Computed values

[HSE06] AgInTe₂ in Pna2₁, #33: calculated energy band gap = 1.08 eV [expt.: AgInTe2 (I-42d): band gap 0.95 eV (300 K, thermal gap)]
[PBEsol+D3(BJ)] Ag₂HgGeSSe₃ in Cm, #8, Bi_Ge, 1 of 4 replaced: calculated energy gap between occupied and unoccupied states = 0.000 eV
[MACE-MPA-0 (machine-learned potential)] Au₂HgO₄ in I4₁/a, #88: elastic stiffness constant C44 = 36.35 GPa, frequency of the highest optical mode at Γ in the computed cell = 573.0 cm-1, polycrystalline Poisson's ratio ν (Hill average) = 0.341, v_L (polycrystal) = 3.367 km s⁻¹, transverse elastic wave velocity in the polycrystal = 1.655 km s⁻¹, θ_D^el = 229.4 K
[MACE-MPA-0 (machine-learned potential)] ordered Cd₀.₅Zn₀.₅Se₀.₇₅Te₀.₂₅ in Pm, #6, neutral Te_Zn (site 2 of 4), 32-atom simulation cell, with respect to the elemental phases: E_f = 2.63 eV
[PET-OMAD-S (machine-learned potential)] ordered BeZn₂.₅Hg₁.₅Te₅ in Pm, #6: G_VRH = 19.32 GPa, aggregate Young's modulus Y (VRH) = 51.07 GPa, frequency of the highest optical mode at Γ in the computed cell = 466.1 cm-1, alloy formation enthalpy from the R3m parent compounds BeZn₄Te₅ and BeHg₄Te₅ = 5.944 meV atom⁻¹, polycrystalline Poisson's ratio ν (Hill average) = 0.321, v_L (polycrystal) = 3.376 km s⁻¹
[LDA] RbK4CuSb2 in R-3m, neutral O interstitial, 32-atom cell, from the pure elements (remark: doubtful: it includes the strain energy of another functional's geometry): E_f = -2.55 eV
[r2SCAN] HfTi₃CrC₅ in R3m, #160 (remark: doubtful: a missing or small moment may come from starting with too little spin, or none): DOS near E_F (about ±0.4 eV) = 0.362 states/eV per atom
[HSE06] KCuS in P6₃/mmc, #194, neutral Cuᵢ, 24-atom simulation cell, with respect to the elemental phases (remark: doubtful: it includes the strain energy of another functional's geometry): E_f = 3.05 eV